DFT results

A neutral Te-on-S antisite (site 1 of 3) in a sheet of Hf2Te3S3 (under +1% of biaxial strain in its plane, 32-atom cell, from the pure elements) was studied in DFT-PBEsol, where its formation enthalpy equals 0.54 eV.

The V_Si⁰ defect (site 2 of 4) in orthorhombic Si₃C₂Ge in Pmm2, No. 25 (24-atom supercell, referenced to the pure elements) was studied in PET-OMAD-S (machine-learned potential), where its formation enthalpy equals 0.87 eV.

Within MACE-MPA-0+D3(BJ) (machine-learned potential), a neutral O vacancy (site 5 of 8) in HfZr2TiO8 in Pm (24-atom cell, from the pure elements) is found to have a formation enthalpy of 4.56 eV.

A neutral H interstitial in Hf3TiO8 in Fmm2 (24-atom cell, from the pure elements) was studied in MACE-MPA-0 (machine-learned potential), where its formation enthalpy equals 0.40 eV.

The V_Ga⁰ defect in rhombohedral AlGaSb₂ in R3m, No. 160 (28-atom supercell, referenced to the pure elements) was studied in PET-MAD-S 1.6+D3(BJ) (machine-learned potential), where its formation enthalpy equals 2.65 eV.

Within WC, the V_P⁰ defect (site 4 of 6) in monoclinic Al₇P₆As in Cm, No. 8 (42-atom supercell, referenced to the pure elements) (remark: doubtful: it includes the strain energy of another functional's geometry) is found to have a formation enthalpy of 4.12 eV.

Within PET-OMat-S (machine-learned potential), the Nᵢ⁰ defect in monoclinic Al₉NbTa₂ in C2/m, No. 12 (36-atom supercell, referenced to the pure elements) is found to have a formation enthalpy of 0.59 eV.

The Fᵢ⁰ defect in orthorhombic HInO₂ in Pmn2₁, No. 31 (32-atom supercell, referenced to the pure elements) was studied in r²SCAN+D3(BJ)-ATM, where its formation enthalpy equals 1.05 eV.

The V_N⁰ defect (next to 1 Ga and 3 In) in trigonal Al₃Ga₂In₃N₈ in P3m1, No. 156 (48-atom supercell, referenced to the pure elements) was studied in PET-OMat-S (machine-learned potential), where its formation enthalpy equals 0.72 eV.

The V_Mg⁰ defect in rhombohedral magnesium metasilicate (MgSiO₃) in R3c, No. 161 (40-atom supercell, referenced to the pure elements) was studied in DFT-r2SCAN, where its formation enthalpy equals 8.96 eV.

Within DFT-PBEsol, the Hᵢ⁰ defect in triclinic Ge₃Si₇ in P1, No. 1 (30-atom simulation cell, Ge-rich chemical potentials) (remark: doubtful: it includes the strain energy of another functional's geometry) is found to have a formation enthalpy of 1.28 eV.

Within revPBE, the V_As⁰ defect in orthorhombic Al₄P₃As in Amm2, No. 38 (biaxially strained by -1% in the (001) plane, supercell of 32 atoms, pure-element chemical potentials) (remark: doubtful: it includes the strain energy of another functional's geometry) is found to have a formation enthalpy of 3.48 eV.

The V_B⁰ defect (site 2 of 2) in orthorhombic NbTiB₂ in Amm2, No. 38 (28-atom supercell, referenced to the pure elements) was studied in PET-OMat-S (machine-learned potential), where its formation enthalpy equals 3.08 eV.

The V_P⁰ defect in orthorhombic Al₃N₂P in Imm2, No. 44 (30-atom supercell, referenced to the pure elements) was studied in PET-OMat-S (machine-learned potential), where its formation enthalpy equals 2.06 eV.

The V_Si⁰ defect in orthorhombic dipalladium silicide (Pd₂Si) in Pnma, No. 62 (24-atom simulation cell, Pd-rich chemical potentials) was studied in DFT-r2SCAN, where its formation enthalpy equals -0.07 eV.

The Oᵢ⁰ defect in trigonal MoWS₂Se₂ in P3m1, No. 156 (36-atom supercell, referenced to the pure elements) was studied in PBE+D3(BJ), where its formation enthalpy equals 0.30 eV.

A neutral Ga vacancy (site 2 of 2) in In2Ga2S3Se in P3m1 (32-atom cell, from the pure elements) was studied in DFT (LDA) (remark: doubtful: it includes the strain energy of another functional's geometry), where its formation enthalpy equals 2.60 eV.

Within DFT-PBE, the V_Sn⁰ defect in rhombohedral SnPbSTe in R3m, No. 160 (28-atom supercell, referenced to the pure elements) (remark: doubtful: it includes the strain energy of another functional's geometry) is found to have a formation enthalpy of 0.55 eV.

Within DFT-r2SCAN, the Ti_Ta⁰ defect in tetragonal Ru₂TaTi in P4/mmm, No. 123 (32-atom supercell, referenced to the pure elements) (remark: doubtful: it includes the strain energy of another functional's geometry) is found to have a formation enthalpy of -1.10 eV.

The C_Si⁰ defect (site 2 of 4) in trigonal SnSi₄C₅ in P3m1, No. 156 (40-atom supercell, referenced to the pure elements) was studied in PET-OMat-S (machine-learned potential), where its formation enthalpy equals 4.31 eV.

Within DFT-PBE, the V_In⁰ defect in cubic InSn₃ in Pm3̄m, No. 221 (32-atom simulation cell, In-rich chemical potentials) (remark: doubtful) is found to have a formation enthalpy of 0.28 eV.

Within DFT-PBEsol, the V_Ti⁰ defect (site 2 of 2) in monoclinic NbTi₂Hf₂N₅ in Cm, No. 8 (30-atom supercell, referenced to the pure elements) is found to have a formation enthalpy of 2.88 eV.

The V_N⁰ defect (next to 1 In and 5 Sc) in orthorhombic InSc₃N₄ in Cmmm, No. 65 (32-atom supercell, referenced to the pure elements) was studied in DFT-PBEsol, where its formation enthalpy equals 3.11 eV.

The Al_Si⁰ defect in rhombohedral NbAlCSi in R3m, No. 160 (28-atom supercell, referenced to the pure elements) was studied in PET-OMAD-S (machine-learned potential), where its formation enthalpy equals 0.22 eV.